Formula	Space group	Theory	Result
Mg3Ag6Ga2	C2/m, No. 12	DFT (r2SCAN)	interband imaginary permittivity ε″ at 0.5 eV 81; interband imaginary permittivity ε″ at 0.75 eV 65; interband imaginary permittivity ε″ at 1 eV 50; interband imaginary permittivity ε″ at 1.25 eV 39; interband imaginary permittivity ε″ at 1.5 eV 31; interband imaginary permittivity ε″ at 2 eV 21
Heusler PrAg2In	-	DFT (r2SCAN)	interband imaginary permittivity ε″ at 0.5 eV 25; interband imaginary permittivity ε″ at 0.75 eV 30; interband imaginary permittivity ε″ at 1 eV 23; interband imaginary permittivity ε″ at 1.25 eV 19; interband imaginary permittivity ε″ at 1.5 eV 18; interband imaginary permittivity ε″ at 2 eV 23
Zr2Pt4AlSi3	P-4m2, No. 115	DFT (r2SCAN)	interband imaginary permittivity ε″ at 3 eV 15; interband imaginary permittivity ε″ at 5 eV 9.5
SrRhIr	Imma	DFT (r2SCAN)	interband imaginary permittivity ε″ at 0.5 eV 66; interband imaginary permittivity ε″ at 0.75 eV 48; interband imaginary permittivity ε″ at 1 eV 49; interband imaginary permittivity ε″ at 1.25 eV 59; interband imaginary permittivity ε″ at 1.5 eV 47; interband imaginary permittivity ε″ at 2 eV 24
YPd2Zn	Pmmn, No. 59	DFT (r2SCAN)	interband imaginary permittivity ε″ at 3 eV 11; interband imaginary permittivity ε″ at 5 eV 6.1
Y6Bi2As3Te	C2/m, No. 12	r2SCAN+rVV10	interband imaginary permittivity ε″ at 0.5 eV 1.1; interband imaginary permittivity ε″ at 0.75 eV 0.84; interband imaginary permittivity ε″ at 1 eV 3.0; interband imaginary permittivity ε″ at 1.25 eV 6.4; interband imaginary permittivity ε″ at 1.5 eV 8.4; interband imaginary permittivity ε″ at 2 eV 9.2
Sc6FeGa2	P-62m, No. 189	DFT (r2SCAN)	interband imaginary permittivity ε″ at 3 eV 11; interband imaginary permittivity ε″ at 5 eV 6.1
Co4PdPt5	P4/mmm, No. 123	DFT (r2SCAN)	interband imaginary permittivity ε″ at 3 eV 13; interband imaginary permittivity ε″ at 5 eV 5.8
Sr2PtAuP2	P-6m2, No. 187	DFT (r2SCAN)	interband imaginary permittivity ε″ at 3 eV 6.0; interband imaginary permittivity ε″ at 5 eV 6.9
europium titanium oxide	I4/mcm, No. 140	DFT (r2SCAN)	interband imaginary permittivity ε″ at 0.5 eV 27; interband imaginary permittivity ε″ at 0.75 eV 15; interband imaginary permittivity ε″ at 1 eV 6.4; interband imaginary permittivity ε″ at 1.25 eV 3.3; interband imaginary permittivity ε″ at 1.5 eV 2.5; interband imaginary permittivity ε″ at 2 eV 1.2
LaY2Pd9	R-3m, No. 166	DFT (r2SCAN)	interband imaginary permittivity ε″ at 0.5 eV 45; interband imaginary permittivity ε″ at 0.75 eV 37; interband imaginary permittivity ε″ at 1 eV 36; interband imaginary permittivity ε″ at 1.25 eV 35; interband imaginary permittivity ε″ at 1.5 eV 33; interband imaginary permittivity ε″ at 2 eV 24
Nb3Mo2Ru	Cmmm	DFT (r2SCAN)	interband imaginary permittivity ε″ at 3 eV 23; interband imaginary permittivity ε″ at 5 eV 19